1. ReCsF6 [R-3, no. 148], Br-for-F substitution, 1 in 18: mBEEF net spin moment of the cell 6 μB, largest spin moment on one atom 1.628 μB
2. RuPt3 [P4/mmm], (110) surface, 3.9 Å film: HSE06 calculated band gap 0.00 eV
3. germanium telluride [P4/m, no. 83], Ga-for-Ge substitution (5-fold site), 1 in 16: PBEsol calculated gap between filled and empty levels 0.000 eV
4. ScPd7As2 [I4/mmm]: r²SCAN density of states within about 0.2 eV of the Fermi level 0.402 states/eV per atom
5. Ti2KF7 [Cmmm, no. 65], neutral F vacancy (site 1 of 3), 30-atom cell: r²SCAN density of states within about 0.4 eV of the Fermi level 0.189 states/eV per atom, spin polarisation near the Fermi level 99.70 %, net spin moment of the cell 7 μB, largest spin moment on one atom 0.982 μB
6. calcium orthogermanate [Fddd, no. 70]: PBEsol0 calculated band gap 6.15 eV
7. Al4VO7 [Cmcm, no. 63], Ti-for-vanadium substitution, 1 in 4: r2SCAN+D3(BJ) (remark: doubtful: it includes the strain energy of another functional's geometry) substitution energy -0.48 eV
8. CuAg2 [P4/nmm, no. 129], (1 1 0) facet, 8.0 Å film: LDA density of states within about 0.2 eV of the Fermi level 0.290 states/eV per atom